Computed values

Experimentally, TiO2 (I41/amd) has a = 3.782, c = 9.502 Å (anatase) and a density of 3.8 g/cm³ (anatase, powder, 298 K). HSE06 gives anatase TiO2 (space group I41/amd) a lattice constant a of 3.760 Å, a lattice constant c of 9.588 Å, a density of 3.913 g/cm³, a mean distance to the nearest neighbour of 1.926 Å and a mean distance from Ti to its 6 nearest neighbours of 1.943 Å. r2SCAN predicts that YScAl2N4 (space group #10) ((001) biaxial strain, ε = +2.4%) has a lattice constant a of 5.480 Å, a lattice constant b of 3.198 Å, a lattice constant c of 5.375 Å, a density of 4.577 g/cm³, a mean distance to the nearest neighbour of 2.171 Å and a shortest distance from N to its first shell of neighbours of 2.106 Å. Experiment gives Al (fcc, Fm-3m) a density of 2.7 g/cm³. r2SCAN predicts that hcp aluminum (space group #194) has a lattice constant a of 2.808 Å, a lattice constant c of 4.694 Å, a density of 2.795 g/cm³, a mean distance to the nearest neighbour of 2.808 Å and a mean distance from Al to its 12 nearest neighbours of 2.830 Å. r2SCAN predicts that PdAu2Zn2 (space group #166) (external pressure of 1.5 GPa) has a lattice constant a of 4.299 Å, a lattice constant c of 14.33 Å, a density of 13.71 g/cm³, a mean distance to the nearest neighbour of 2.618 Å, a shortest distance from Au to its first shell of neighbours of 2.610 Å and a longest distance from Au to its first shell of neighbours of 3.266 Å. HSE06 predicts that Pb3S2Se (space group I4/mmm) (at 4 GPa) has a lattice constant a of 4.181 Å, a lattice constant c of 17.72 Å, a density of 8.196 g/cm³, a mean distance to the nearest neighbour of 2.920 Å, a shortest distance from Se to its first shell of neighbours of 2.957 Å and a longest distance from Se to its first shell of neighbours of 3.007 Å. r2SCAN+D3(BJ) predicts that AlTe (space group R3m) (at 1.5 GPa) has a lattice constant a of 4.035 Å, a lattice constant c of 25.19 Å, a density of 4.336 g/cm³, a mean distance to the nearest neighbour of 2.594 Å, a shortest distance from Al to its first shell of neighbours of 2.535 Å and a longest distance from Al to its first shell of neighbours of 2.653 Å. r2SCAN predicts that BaCaZnBi2 (space group Cmc21) (+1.5% biaxial strain in the (001) plane) has a lattice constant a of 4.841 Å, a lattice constant b of 18.88 Å, a lattice constant c of 7.454 Å, a density of 6.441 g/cm³, a mean distance to the nearest neighbour of 3.091 Å and a shortest distance from Ca to its first shell of neighbours of 3.250 Å. r2SCAN predicts that ordered InP0.4Sb0.6 (space group #44) has a lattice constant a of 4.449 Å, a lattice constant b of 22.23 Å, a lattice constant c of 6.287 Å, a density of 5.348 g/cm³ and a mean distance to the nearest neighbour of 2.649 Å.